Computed values

hydroxylated α-cristobalite SiO2(101) with 4.9 single silanols per nm², reaction O-H* + SiMe3(NMe2) + NH3 → O-SiMe3* + HNMe2 + NH3 (first ligand exchange), slab model with a 1.63 nm² lateral cell; r2SCAN+rVV10; zero-point correction to the co-adsorption energy of both molecules before reaction 0.11 eV; zero-point energy correction to the reaction energy from the separated reactants to the separated products 0.05 eV
O vacancy near the interface of HfO2/SiO2 on the (001) surface of Si, amorphous HfO2 side of the first SiO2/HfO2 boundary, interface 2, depth 4.5 Å, site coordinated to 3 Hf; HSE (remark: one site in one model; a metastable level; the glass itself may hold the carrier; a nearby site is lower; a lower state of another sort isn't counted; not converged with the cell's size; this method missed its lab check; includes rebonding); configuration coordinate displacement ΔQ for the +1/0 transition 18.6 amu^½ Å
free-standing (011) slab of monoclinic (P21/c) ZrO2 with 8 cation layers, H2O uptake: 1 per 38 Å² per face; one-shot HSE06 on r2SCAN+rVV10 orbitals and geometries (remark: this method missed its lab check; sensitive to the arrangement of H; the k-mesh can miss a band edge); depth of the bulk valence band maximum below the average of the two surface vacuum levels 6.89 eV
nickel silicide (Ni3Si) (No. 221), (111) coherent twin boundary; r²SCAN (remark: not checked against measurements); fault energy per unit area 236 mJ/m²
pair of neutral N and Ru atoms in vacuum, ΔE = E_pair − ΣE_atom, lowest electronic state identified; scalar-relativistic LDA (remark: not checked against measurements); pair interaction energy at an interatomic distance of 0.15 Å 10098.7 eV; pair interaction energy at an interatomic distance of 0.2 Å 5937.2 eV; pair interaction energy at an interatomic distance of 0.25 Å 3732.6 eV; pair interaction energy at an interatomic distance of 0.3 Å 2437.3 eV; pair interaction energy at an interatomic distance of 0.35 Å 1651.7 eV; pair interaction energy at an interatomic distance of 0.4 Å 1160.3 eV
δ-Ni2Si(100) slab in which one Si atom 0.6 Å below the Ni-terminated surface is replaced by As, axis convention b < a < c, As relaxes away from the substitutional site; BEEF-vdW on rescaled rev-vdW-DF2 geometries (remark: the same calculation in rev-vdW-DF2 missed its lab check on pure metals); solute segregation energy (zero at the corresponding site 3.5 Å deep, negative where this site is more stable) -1.31 eV
an NbOI2-type monolayer of NbOI2, at -4% biaxial strain, relaxed from a polar start; r²SCAN (remark: not checked against measurements; it has no polar well); lattice constant along the metal-oxygen chain axis 3.759 Å; lattice constant along the halogen-bridged axis 7.248 Å; thickness d (outermost atomic plane to outermost atomic plane) 4.66 Å; metal dimerization (long minus short metal-metal distance across the halogen bridges) 1.200 Å; 2D stress along the metal-oxygen chain axis (positive if tensile) -8.36 N/m; 2D stress along the halogen-bridged axis (positive if tensile) -3.43 N/m
dissociative electron ionisation of isolated Mo(CO)3(PH3) (products: Mo(CO)3, PH3⁺, 2 e⁻); PBE0-D3(BJ)//ωB97X-D3(BJ) (remark: not checked against measurements); E_th (thermochemical, 0 K) 11.06 eV
NiSi(010) (clean surface, Pnma indexing, b = shortest axis), C atom (in C2H5; bonded to 3 H and C) of reacted AlEt3 (split into C4H10Al (on Ni) and C2H5 (on Si)), θ = 0.89 nm⁻²; r2SCAN ΔSCF on r2SCAN+rVV10 geometries (remark: not checked against measurements; the thin slab distorts; the surface is metastable, as it has a lower form; other products may be lower); core-level C 1s binding-energy shift (relative to C bonded to 3 H and C in gaseous AlEt3, after adding the adsorbate-free surface's work function) -1.23 eV; initial-state part of the C 1s shift (relative to C bonded to 3 H and C in gaseous AlEt3, after adding the adsorbate-free surface's work function) 0.96 eV; final-state (screening) part of the C 1s shift (relative to C bonded to 3 H and C in gaseous AlEt3, after adding the adsorbate-free surface's work function) -2.19 eV
the reaction cyclo[CH(SiI)CHCHCHCH]* → cyclo[CH(Si)CHCHCHCH]* + I* on Si-terminated IrSi(011) (axes b < a < c); rev-vdW-DF2 (remark: this method missed its lab check); forward activation barrier from the adsorbed reactant 0.61 eV
Cl/InP(110) with 12.2 Cl atoms nm⁻² adsorbed on the originally clean surface, reaction Cl(g) → Cl(surface), periodic surface cell, 1.47 nm² in area; HSE06//r2SCAN+rVV10 (remark: r2SCAN+rVV10 missed its lab check on metals; a rebuilt layer, which a real surface needn't reach); mean differential reaction energy over the range from zero to this coverage -2.77 eV
Si(100)-(2×1) with every dimer capped by one OH and one H, the OH groups aligned on one side of the row, surface Si atom (bonded to O and 2 Si, and to O of the adsorbate; 1.5 Å below the adsorbate-free surface's top heavy atom) beside reacted MoO2Cl2 (inserted into a surface Si-Si bond), θ = 0.85 nm⁻²; r2SCAN ΔSCF on r2SCAN+rVV10 geometries (remark: its lab check passed, but had no case like this; other products may be lower); Si 2p3/2 BE (vs. E_vac of the adsorbate-free surface, one-point calibration to experiment) 105.35 eV; Si 2p3/2 binding energy shift relative to the substrate peak 1.78 eV; Si 2p3/2 initial-state shift vs. the substrate line 1.13 eV; final-state term of ΔE_B(Si 2p3/2) relative to the substrate peak 0.65 eV
bare noncrystalline Al2O3, reaction HfCl4 → HfCl3* + Cl*, at a gas pressure of 10 Pa, in a 1.11 nm² simulation cell; transition-state theory on HSE06-D3(BJ)//r2SCAN+rVV10 (remark: r2SCAN+rVV10 missed its lab check on sticking probabilities; one patch of a glass that a learned potential made; the product can fall back, so it assumes a further step that takes 1 s); log10 of the net rate per site in s⁻¹ at 150 °C, for this reaction in the absence of competing ones 2.3; log10 of the net rate per site in s⁻¹ at 250 °C, for this reaction in the absence of competing ones 1.9; log10 of the net rate per site in s⁻¹ at 350 °C, for this reaction in the absence of competing ones 1.6; log10 of the net rate per site in s⁻¹ at 450 °C, for this reaction in the absence of competing ones 1.4
wurtzite GaN with Zn on 12.5% of the cation sites and Ti on 12.5% of the cation sites, stress-free, one quasi-random Ga36Zn6Ti6N48 cell; r2SCAN+rVV10; effective coordination number of Ga 3.9; mean interatomic distance from Ga to its bonded neighbors 1.944 Å; effective coordination number of Ti 3.9; mean interatomic distance from Ti to its bonded neighbors 1.926 Å; effective coordination number of Zn 3.9; mean interatomic distance from Zn to its bonded neighbors 2.020 Å
shandite-type In2Rh3S2, crystal structure from r2SCAN; PBEsol + Boltzmann transport with a constant mean free path (remark: not checked against measurements); three-axis average of the transverse orbital MR at a field-mean free path product of 100 T nm 0.40 %; three-axis average of the transverse orbital MR at a field-mean free path product of 1000 T nm 17 %; longitudinal orbital magnetoresistance Δρ/ρ at Bℓ = 100 T nm, averaged over three axes 0.30 %; longitudinal orbital magnetoresistance Δρ/ρ at Bℓ = 1000 T nm, averaged over three axes 11 %
thermal-mode ALD Rh on Rh(111) (precursor: RhF6, co-reactant: HCHO), doses: 10 Pa for 2 s then 100 Pa for 10 s, with 5 s purges; a mean-field microkinetic model on r2SCAN+rVV10//rev-vdW-DF2 (worse than guessing on published processes) (remark: this model missed its lab check; saturation is unsure, as dense layers rebuild the surface; the slab's lower magnetic state isn't used; the window has gaps; near this end, the cycles swing, perhaps falsely, and their mean is taken); minimum ALD-window substrate temperature (50–400 °C scanned) 125 °C